DFT results

With HSE06 hybrid DFT, we obtain for an Ir_Ga^× center in tetragonal Ga2IrTi5 (I4/mmm, no. 139) (32-atom cell) a near-Fermi-level density of states (DOS, window half-width ≈ 0.4 eV) of 0.542 states/eV per atom.